VMoRu (space group P4/nmm) was studied in DFT (r2SCAN), where its E_form equals -0.1 eV per atom.
Within DFT (r2SCAN), Pt3Ru4 (space group I4/mmm, no. 139) is found to have an E_form of 0.0 eV per atom.
Cu4HfSc2Ge4 (space group Immm, no. 71) was studied in DFT (r2SCAN), where its E_form equals -0.6 eV per atom.
TiCaTlBr6 (space group C2/c, no. 15) was studied in r2SCAN+U+rVV10, where its E_form equals -1.6 eV per atom.